First-principles data

magnetite (Fe₃O₄) (Fd3̄m), uniaxial strain ∥ [111]: +1.2%
functional: DFT (PBE)
remark: not the ground state
lattice constant a: 8.532 Å
density: 4.954 g/cm³
mean distance to the nearest neighbour: 1.979 Å
shortest distance from Fe to its first shell of neighbours: 1.938 Å
longest distance from Fe to its first shell of neighbours: 2.082 Å
mean transverse strain: -0.353 %
experiment: unstrained Fe3O4 (spinel, Fd-3m): a = 8.396 Å (powder, crystallite size 95 nm, X-ray diffraction), density 5.24 g/cm³ (X-ray density)

orthorhombic HFeO₂ (Pmn2₁), applied [100]–[001] shear of +4.5%
functional: DFT-LDA
mean distance to the nearest neighbour: 1.364 Å
shortest distance from Fe to its first shell of neighbours: 1.880 Å
longest distance from Fe to its first shell of neighbours: 1.911 Å

tetragonal Ba₂SbI (P4/mmm), +0.8% biaxial strain parallel to (001)
functional: revPBE+D3(BJ)
remark: without LO-TO splitting
highest zone-center phonon frequency: 119 cm-1

zinc-blende AlP (F4̄3m), +1.6% (110) biaxial strain, out-of-plane dimension fixed
functional: DFT (PBE)
static dielectric constant: 11
experiment: unstrained AlP (cubic, F-43m): static permittivity 9.6

rhombohedral MoSeTe (R3m), applied [11̄00]–[0001] shear of +3%
functional: PBE+D3(BJ)
lowest optical phonon at the zone centre (negative if imaginary): 137.7 cm⁻¹
mean electronic relative permittivity: 16.83
long-wavelength refractive index (mean over directions): 4.102

tetragonal InGa₂PBi₂ (I4̄m2), uniaxial strain ∥ [100]: +1%
functional: DFT (PBEsol)
volume: 29 Å³/atom

trigonal Cd₈SSe₄Te₃ (P3m1), -0.5% biaxial strain parallel to (0001)
functional: PET-OMAD-S (machine-learned potential)
energy relative to the unstrained cell: 0.361 meV/atom
mean in-plane stress, positive in tension: -0.388 GPa

VTaTiC3 (P3m1)
functional: SevenNet-l3i5 (machine-learned potential)
bulk modulus: 281 GPa

rhombohedral ReSSe (R3m)
functional: RPBE
density of states within about 0.2 eV of the Fermi level: 0.689 states/eV per atom
mean Fermi velocity: 3.530 10⁵ m/s

GeSi2O6 (C222), at 4 GPa
functional: PW91
mean electron effective mass: 0.56 m_e

GeTe, sheet
functional: DFT (PBEsol)
electron affinity: 3.5 eV

ottemannite Sn₂S₃ (Pnma)
functional: rVV10
remark: without LO-TO splitting
highest zone-center phonon frequency: 294 cm-1

rhombohedral Ga₂SeS (R3m)
functional: PET-OMat-S+D3(BJ) (machine-learned potential)
formation energy: -0.6 eV/atom

monoclinic Ta₂Nb₃P₅ (C2/m)
functional: DFT (PBEsol)
density of states within about 0.2 eV of the Fermi level: 0.616 states/eV per atom

stage-1 RbC₈, at 16 gigapascals
functional: DFT-LDA
remark: doubtful
density of states within about 0.4 eV of the Fermi level: 0.163 states/eV per atom

orthorhombic InGaN₂ (Pmn2₁)
functional: PET-OMat-S (machine-learned potential)
volume: 14 Å³/atom